3R-WS2 in R3m by PBE+D3(BJ) → computed smallest direct gap 1.917 eV; vs observed: smallest direct gap = 2.06 eV (3R, 77 K, A exciton transition energy, exciton binding not added)
SrMnSbF in No. 129, -1.5% axial strain in the [001] direction by PBEsol → mean transverse strain 0.495 %
AlInGa2Sb4 in No. 115, -0.5% biaxial strain parallel to (100) by PBE → energy relative to the unstrained cell 0.409 meV/atom, mean in-plane stress, positive in tension -0.414 GPa
Hf2VN3 in No. 164, +1.2% biaxial strain parallel to (11-20) by r2SCAN → strain normal to the (11-20) plane -1.244 %